DFT results

Compound & Symmetry & Case & Method & Remark & Result \\
\hline
Mn3Ir & Pm-3m & (111) surface, 4.1 Å film & v2-sregTM & doubtful: the cells may be in different spin or electronic states, so their differences needn't come from the stated change & net moment 0.00 μB per atom \\
MgZn3Ge2O8 & R-3m & - & GAM & - & theoretical band gap 2.14 eV \\
FrAsH & C2/m & neutral fluorine at an interstitial site, 36-atom supercell, referenced to the pure elements & PET-MAD-S 1.6 (machine-learned potential) & doubtful: it relaxed to a cell whose proportions differ from the given one's by over 8% & defect formation energy -4.53 eV \\
NiAs-type magnesium telluride & P63/mmc & chromium substitutional on magnesium, substituted fraction x = 1/24 & PBEsol+DMFT & - & largest lasting moment of a d shell in the paramagnet 4.122 μB; largest instantaneous moment of a d shell 4.208 μB \\
cesium sodium thallium fluoride Cs2NaTlF6 & Fm-3m & oxygen substitutional on fluorine, dopant: O, 4.17% & DFT-r2SCAN & - & net spin moment of the cell 1 μB; largest spin moment on one atom 0.922 μB \\
yttrium rhodium silicide YRh4Si2 & P42/mnm & indium substitutional on silicon, substituted fraction x = 1/8 & DFT-r2SCAN & - & density of states within about 0.4 eV of the Fermi level 0.621 states/eV per atom \\
Hf3S4SeTe & Cm & - & vdW-DF3-opt2 & - & energy of formation -1.51 eV per atom \\
tungsten gallium aluminum germanide W3GaAl3Ge2 & C2 & (001) surface, 13.3 Å thin film & optPBE-vdW & - & theoretical band gap 0.00 eV \\
hafnium iridium silicide HfIr6Si4 & P-6m2 & neutral hafnium-on-iridium antisite (12-fold site), 33-atom supercell, referenced to the pure elements & r2SCAN+SOC & doubtful: it includes the strain energy of another functional's geometry & defect formation energy 1.69 eV \\
indium aluminum antimonide InAl2Sb3 & Imm2 & (010) surface, 13.3 Å thin film & HSE03 & - & electron affinity 3.99 eV \\
inverse Heusler Mn2CoGe(110) slab & F-43m & 8.0 Å thin film & DFT-PBEsol & doubtful: the run may have ended in a false, metastable or unconverged electronic or spin state & spin polarisation near the Fermi level -2.34 % \\
CaSnP2O8 & C2/m & - & DFT-r2SCAN & doubtful & hole mass (harmonic mean over directions) 1.992 m_e \\
intermetallic YCo2Ga2 & I4/mmm & - & MACE-MPA-0 (machine-learned potential) & - & volume 16.4 Å³ per atom \\
scandium indium zinc selenide ScInZnSe3 & P21/m & (100) surface, 14.6 Å thin film & DFT-PBEsol & - & surface energy 0.33 J/m² \\
SnGe6Se3S2Te2 & Imm2 & - & DFT-r2SCAN & - & mean distance from S to its 6 nearest neighbours 2.885 Å \\
ordered GeS0.5Se1.5 & Cm & arsenic substitutional on selenium (site 3 of 3), dopant: As, 16.7% & HLE17 & - & net spin moment of the cell 0.997 μB; largest spin moment on one atom 0.482 μB \\
intermetallic TaRh(101) slab & P4/mmm & 4.6 Å thin film & DFT-r2SCAN & - & surface energy 2.29 J/m² \\
lanthanum tin oxide La3SnO & R-3m & chlorine substitutional on oxygen, substituted fraction x = 1/7 & DFT-HSE06 & - & substitution energy 3.64 eV \\
CsCl-type iron monosilicide(110) slab & - & 5.8 Å thin film & DFT-r2SCAN & - & mean distance to the nearest neighbour 2.345 Å; distance between the film's outermost nuclei 3.936 Å; shortest distance between two atoms 2.327 Å \\
intermetallic Y4Ag & I4/mmm & neutral silver self-interstitial, calculated in a cell of 25 atoms & WC & - & density of states within about 0.4 eV of the Fermi level 1.371 states/eV per atom \\
Cs2IrClBr5 & I4mm & - & MACE-MPA-0 (machine-learned potential) & - & lowest optical phonon at the zone centre (negative if imaginary) 29.63 cm⁻¹ \\
zirconium silver sulfide Zr2AgS4 & Fd-3m & selenium substitutional on sulfur, substituted fraction x = 1/32 & GFN1-xTB (tight binding) & - & density of states within about 0.4 eV of the Fermi level 1.820 states/eV per atom \\
Ca2NCl & P63/mmc & (11-20) surface, 9.0 Å film & DFT-PBEsol & - & surface energy 1.00 J/m² \\
intermetallic MoNi2Zn(110) slab & P4/mmm & 11.1 Å thin film & DFT-r2SCAN & - & density of states within about 0.2 eV of the Fermi level 0.687 states/eV per atom \\